DFT results

| Formula | Symmetry | Functional | Density [g/cm³] | Energy above competing phases [meV/atom] | Cohesive energy [eV/atom] | States at Fermi level [per eV per atom] |
|---|---|---|---|---|---|---|
| cubic Zn3Li | No. 221 | r2SCAN | 6.02 | 47 | 1.62 | 0.28 |